| formula | space group | system | functional | remark | result |
|---|---|---|---|---|---|
| Au | Fm-3m | Ir on Au's site at the 1/2⟨110⟩ 60° dislocation, Burgers vector 1/2⟨110⟩, line along ⟨110⟩, glide plane (111), one defect per 8.7 Å of line | PBEsol | the same calculation in r2SCAN missed its lab check in other metals | Eb to the dislocation, positive if attractive 0.04 eV |
| (110)-oriented Si with an otherwise H-saturated surface | - | reaction Br* + H* → HBr(g) (recombinative desorption) at two top atoms that face each other across a trough (Si-Br and Ge-H), simulation cell of area 1.25 nm² | RPBE//r²SCAN+rVV10 | not checked against measurements | ΔE_rxn (to separated products) 2.31 eV |